{"formula": "InGaZnO₄ in the amorphous phase", "case": "Zn atom (bonded to 4 O at 1.91 to 2.05 Å), melt-quench model no. 6, without defects", "xc": "r²SCAN with semicore states", "remark": "such values missed their lab check; a learned potential made the glass", "quadrupole coupling C_Q of ⁶⁷Zn [MHz]": 48.7}
{"formula": "non-crystalline In–Ga–Zn oxide with [In]:[Ga]:[Zn] = 1:1:2", "case": "Zn atom (bonded to 5 O; 3.58 Å from the defect) at an O vacancy (charge 0; the missing O was bonded to 2 In and 2 Zn; nearest metals Zn at 1.7 Å, In at 1.7 Å, In at 2.3 Å, Zn at 3.0 Å and Ga at 3.5 Å)", "xc": "LAK on r²SCAN geometries", "remark": "such values missed their lab check; a learned potential made the glass; the structure isn't a minimum in HSE06", "quadrupole coupling C_Q of ⁶⁷Zn [MHz]": -28.6}
{"formula": "amorphous In-Zn mixed oxide with a molar In-to-Zn ratio of 1:3", "case": "Zn atom (bonded to 5 O; 3.78 Å from the defect) at interstitial H (charge -1; as a hydroxyl; nearest metals Zn at 2.2 Å, Zn at 2.3 Å, Zn at 2.4 Å, Zn at 2.6 Å and In at 2.8 Å)", "xc": "LAK on r²SCAN geometries", "remark": "such values missed their lab check; a learned potential made the glass; it may ionize in a larger cell; metals trap two of the electrons, and in HSE06 such forms are almost never as stable as charge +1", "quadrupole coupling C_Q of ⁶⁷Zn [MHz]": 25.6}
{"formula": "amorphous Ga-Zn mixed oxide with a molar Ga-to-Zn ratio of 1:5", "case": "Zn atom (bonded to 4 O; 3.20 Å from the defect) at an O vacancy holding two H (charge 0; as two H on metals; the missing O was bonded to 2 Ga and 1 Zn; nearest metals Ga at 1.7 Å, Zn at 1.9 Å, Ga at 2.9 Å, Zn at 3.4 Å and Zn at 3.6 Å)", "xc": "r2SCAN", "remark": "such values missed their lab check; a learned potential made the glass; includes a lasting rearrangement of the glass; the sign means little, as η is near 1", "quadrupole coupling C_Q of ⁶⁷Zn [MHz]": 17.0, "field-gradient asymmetry η": 0.90}
{"formula": "non-crystalline In–Ga–Zn oxide with [In]:[Ga]:[Zn] = 2:1:1", "case": "Zn atom (bonded to 4 O; 3.19 Å from the defect) at an O vacancy holding one H (charge +1; as H on metal; the missing O was bonded to 2 Ga and 1 Zn; nearest metals Ga at 1.9 Å, Zn at 1.9 Å, Ga at 2.4 Å, Ga at 2.4 Å and Ga at 3.4 Å)", "xc": "LAK on r²SCAN geometries", "remark": "such values missed their lab check; a learned potential made the glass", "quadrupole coupling C_Q of ⁶⁷Zn [MHz]": -4.7}
{"formula": "non-crystalline In–Ga–Zn oxide with [In]:[Ga]:[Zn] = 1:1:4", "case": "Zn atom (bonded to 5 O; to 4 O without the defect; 2.40 Å from the defect) at an O vacancy holding two H (charge +2; as one H on metal and a hydroxyl; the missing O was bonded to 4 Zn; nearest metals Zn at 2.0 Å, Zn at 2.3 Å, Zn at 2.3 Å, Zn at 2.3 Å and Zn at 3.5 Å)", "xc": "LAK on r²SCAN geometries", "remark": "such values missed their lab check; a learned potential made the glass", "quadrupole coupling C_Q of ⁶⁷Zn [MHz]": 27.5}
{"formula": "non-crystalline In–Ga–Zn oxide with [In]:[Ga]:[Zn] = 1:3:6", "case": "Zn atom (bonded to 5 O at 1.96 to 2.35 Å), melt-quench model no. 2, without defects", "xc": "r²SCAN with semicore states", "remark": "such values missed their lab check; a learned potential made the glass; the sign means little, as η is near 1", "quadrupole coupling C_Q of ⁶⁷Zn [MHz]": 18.2}
{"formula": "non-crystalline In–Ga–Zn oxide with [In]:[Ga]:[Zn] = 4:2:3", "case": "Zn atom (bonded to 4 O; 3.51 Å from the defect) at interstitial H (charge -1; as a hydroxyl; nearest metals Ga at 2.3 Å, Zn at 2.5 Å, Zn at 2.5 Å, Zn at 2.5 Å and Ga at 2.6 Å)", "xc": "LAK on r²SCAN geometries", "remark": "such values missed their lab check; a learned potential made the glass; it may ionize in a larger cell; metals trap two of the electrons, and in HSE06 such forms are almost never as stable as charge +1", "quadrupole coupling C_Q of ⁶⁷Zn [MHz]": -28.0}